Calculated properties

With DFT (r2SCAN), we obtain for a Ba3RhO5(012) slab (Immm) a work function of 2.90 eV.
Calculations on the (10-1) surface of Ag2CrCl6 (P-1) with r²SCAN+rVV10 yield a work function of 6.69 eV.
With DFT (r2SCAN), we obtain for a MnRh3(111) slab (Pm-3m) a work function of 4.80 eV.
With DFT (r2SCAN), we obtain for a TiMoN2(012) slab (Pmmn) a work function of 4.40 eV.
Calculations on the (01-15) surface of HfZr3N4 (R-3m) with DFT (r2SCAN) yield a work function of 2.84 eV.
Calculations on the (041) surface of SrMg2Pd (Cmcm) with r²SCAN+rVV10 yield a work function of 3.07 eV.
With DFT (r2SCAN), we obtain for the (131) surface of SrCu4Ag (Cmmm) a work function of 3.38 eV.
Calculations on the (010) surface of Sc2BiTe (Pbcm) with DFT (r2SCAN) yield a work function of 4.13 eV.
Calculations on a Co4Ni3(12-31) slab (P63/m) with r²SCAN+rVV10 yield a work function of 4.86 eV.
Calculations on a TmHgO(102) slab (P4/nmm) with DFT (r2SCAN) yield a work function of 3.29 eV.
Calculations on a Mg3MnNi8(11-20) slab (R3m) with DFT (r2SCAN) yield a work function of 4.14 eV.
With DFT (r2SCAN), we obtain for the (0001) surface of Sc9Al3N2 (P-3m1) a work function of 3.84 eV.
Calculations on a W5N6(11-23) slab (P63/mcm) with DFT (r2SCAN) yield a work function of 4.21 eV.
Calculations on the (30-31) surface of Ni3InGa2 (P6/mmm) (no spin) with DFT-PBEsol yield a work function of 4.49 eV.
Calculations on a Zr2O(01-13) slab (P-3m1) with DFT (r2SCAN) yield a work function of 3.15 eV.
Calculations on a Tb2CTe(10-17) slab (R-3m) with DFT (r2SCAN) yield a work function of 4.22 eV.